triclinic ordered Ba$_{0.5}$Sr$_{0.5}$Al$_2$O$_4$ [P1] by PBEsol (remark: doubtful: the cell and its end members may not have kept one structure) → E$_{mix}$ (ref. SrAl$_2$O$_4$ and BaAl$_2$O$_4$, both C2) 4.053 meV atom⁻¹